Within r²SCAN+D3(BJ), rhombohedral Lu2PbI2 (lutetium lead iodide) [#166] (under biaxial strain of -0.75% in the (0001) plane) is found to have a lattice strain Δd/d_0 of the (0001) planes of 0.518 %.
ZrZnIn [P63/mmc] was studied in LDA (remark: doubtful: it includes the strain energy of another functional's geometry), where its E_f equals -0.2 eV/atom.
NaRhF6 [R-3] was studied in r²SCAN+rVV10, where its E_f equals -2.0 eV/atom.
Within r2SCAN, rhombohedral Pd2Ti2GeSi [#160] (biaxially strained by +2.4% in the (0001) plane, cell otherwise fixed) (remark: doubtful) is found to have a static dielectric constant ε_0 of 26.